α-cristobalite SiO2(101) with a single-silanol density of 4.9 nm⁻², band of the Si-O stretch of OH bonded to Si (mixed with the bend of OH bonded to Si; motion of the slab's own bonds; 5 modes per cell) at the reacting site after the step Ta-O-H* + HfCl4 → Ta-O-HfCl3* + HCl (earlier: TaCl5 binds at O-H and loses Cl as HCl, then H2O replaces the grafted group's Cl with OH, releasing HCl (four times)), lateral cell size 1.6 nm² by rev-vdW-DF2 (remark: not checked against measurements; the product may have lower forms) -> infrared intensity (per cell, field normal to the surface) 220 km/mol
β-Si3N4(0001) with 6.0 NH2 and 6.0 NH per nm², band of the bend of NH bonded to two Si (one mode per cell) at the reacting site after the step N-H* + SiPh(OMe)3 → N-SiPh(OMe)2* + MeOH, 1.5 nm² cell by rev-vdW-DF2 (remark: not checked against measurements; the product may have lower forms) -> infrared intensity (per cell, field normal to the surface) 88 km/mol